First-principles data

B-niobium pentoxide, Fe interstitial (Fe<sub>i</sub>) by r²SCAN → nearest-neighbor Fe-O distance (charge state +5) 1.77 angstrom, nearest-neighbor Fe-O distance (charge state +3) 1.89 angstrom, nearest-neighbor Fe-O distance (charge state +2) 1.92 angstrom, nearest-neighbor Fe-O distance (charge state +1) 1.93 angstrom, nearest-neighbor Fe-O distance (charge state 0) 1.95 angstrom